First-principles data

- reaction Zr(CH3C(CH2)CH3)Cp2Cl* → ZrCp2Cl* + CH3C(CH2)CH3* on Al-terminated D023-ZrAl3(110): r2SCAN+rVV10//rev-vdW-DF2 (remark: the same calculation in rev-vdW-DF2 missed its lab check; no saddle was found on the path) barrier along the proposed path, relative to the adsorbed reactant 0.23 eV
- reaction SiH3CH3* → CH3* + SiH3* on Co/Si-terminated CoSi(100) precovered with 2.6 acac per nm², 1.56 nm² cell, acac: acetylacetonate: RPBE//rev-vdW-DF2 (remark: no saddle, and the path may rise further; the reactant is unbound in this method, so this means little) barrier along the proposed path, relative to the adsorbed reactant 1.50 eV
- the reaction RhCl(PF3)2* → RhCl(PF3)* + PF3* on Rh(111) precovered with 15.9 Zn per nm², 1.57 nm² cell: rev-vdW-DF2 (remark: this method missed its lab check on clean surfaces' barriers; it may split as it lands; no saddle was found on the path) barrier along the proposed path, relative to the adsorbed reactant 1.28 eV
- the reaction Al(C2H5)2I* → Al(C2H5)2* + I* on Al/Cu-terminated θ-CuAl2(101): r2SCAN+rVV10//rev-vdW-DF2 (remark: the same calculation in rev-vdW-DF2 missed its lab check; a bond is so stretched that an adsorbate may be little more than its pieces; no saddle was found on the path; the top lies below the separated reactants or products) barrier along the proposed path, relative to the adsorbed reactant 0.00 eV